Simulation summary

formula  case  method  remark  result
amorphous InGaZnO4 with a low mass density of 5.53 g cm⁻³  O atom (bonded to 1 In and 3 Zn; 2.75 Å from the defect) at interstitial H (charge -1; as H on metal; nearest metals Zn at 1.6 Å, Zn at 1.7 Å, Zn at 2.9 Å, Zn at 3.1 Å and In at 3.3 Å)  DFT (r2SCAN)  such values missed their lab check; a learned potential made the glass; usually not the lowest form at this charge  C_Q (e²qQ/h) of ¹⁷O 3.60 MHz; quadrupole asymmetry parameter η 0.20
low quartz (silicon(IV) oxide)  nearest-neighbor As_Si–V_O pair, charge 0, spin 1/2, about C1 symmetry, nucleus: As with 3 O at 1.77 to 1.78 Å, part of the defect, 2.93 Å from the atom with the most spin  DD-PBE0 on HSE06 geometries  -  ⁷⁵As nuclear quadrupole coupling constant -186 MHz; local spin population from Voronoi analysis 0.167 electrons
W(110) with adsorbed BH3  -  detailed balance with unit sticking on optB88-vdW//rev-vdW-DF2  the same calculation in rev-vdW-DF2 missed its lab check on binding energies  log₁₀ of the desorption rate coefficient in s⁻¹ at 200 °C -14.3; log₁₀ of the desorption rate coefficient in s⁻¹ at 300 °C -8.8; log₁₀ of the desorption rate coefficient in s⁻¹ at 400 °C -5.0
polar orthorhombic (Pca21) Hf0.5Zr0.5O2 with Al on 6.25% of the cation sites and compensating vacancies on 1.56% of the O sites  coherently strained (111) film, -1% biaxial, disorder represented by one Hf15Zr15Al2O63 quasirandom cell, single ferroelectric domain, 1-axis long, 3-axis parallel to the fluorite-referenced polarization  DFT (LDA)  not checked against measurements  d33,f along the film normal -5.76 pm/V